zinc-blende ZnS(110), with one H2S for each top Zn, a third of them split into SH and H, Hf atom (in Cl4Hf; bonded to 4 Cl, and to 2 S of the surface) of reacted HfCl4 (turned into Cl4H2HfS (with H2S from the slab, on S and Zn)), coverage 0.82 per nm² | r2SCAN ΔSCF on r2SCAN+rVV10 geometries (remark: its lab check passed, but had no case like this; the surface is metastable, as it has a lower form; its calibration, in a metal, may not carry over; other products may be lower; less sure, as electrons probably drifted into a level that the hole pulls down; less sure for a transition metal in a compound) | core-level Hf 4f7/2 binding energy (from the vacuum level of the adsorbate-free surface, calibrated to one measured line): 22.14 eV